{"formula": "triclinic BaSiB2Se6", "sg": "P1", "xc": "r2SCAN with spin–orbit coupling", "r2SCAN E_g w/ SOC [eV]": 2.59}
{"formula": "triclinic PaHBr6", "sg": "P-1", "xc": "r2SCAN+rVV10", "volume [Å³/atom]": 31.4}